crystal	symmetry	case	method	result
CsGaGe₄Se₁₀	I4̄, #82	-	HSE06	calculated minimum direct band gap 2.92 eV; calculated SOC-corrected band gap 2.82 eV
MnFe₆Co	R3̄m, #166	(101̄1) facet	r2SCAN	WF 3.94 eV
BaLa6Hf14N21	P-3	-	r2SCAN	density 11.01 g/cm³; signed distance to the hull of all other phases (positive above) 19 meV per atom; cohesion energy 6.93 eV atom⁻¹; electronic DOS g(E_F) 0.27 per eV per atom
Cs₂TiW₃O₁₂	R3m, #160	(112̄0) facet	r2SCAN	specific surface energy 0.59 J/m^2
Hf₂V₂Si₃	P2₁/c, #14	-	r2SCAN	shear modulus μ 118 GPa; Young's modulus 289 GPa
La₂CuRhO₆	P2₁/c, #14	-	r2SCAN	volume 12.2 Å^3/atom
ZnWN₂	P6₃mc, #186	-	r2SCAN	density 10.95 g/cm³; signed distance to the hull of all other phases (positive above) 28 meV per atom; cohesion energy 5.17 eV atom⁻¹
BaLaZr₃Os₂SnS	P4/nmm, #129	-	r2SCAN	volume 25.2 Å^3/atom